| Crystal | Space group | Theory | Remark | Formation energy [eV atom⁻¹] |
|---|---|---|---|---|
| triclinic TaW | P-1 | hybrid DFT (HSE06) | doubtful: it includes the strain energy of another functional's geometry | -0.07 |
| Fe5Al3 | Cmmm | DFT (r2SCAN) | doubtful: it relaxed to a cell whose proportions differ from the given one's by over 8% | -0.15 |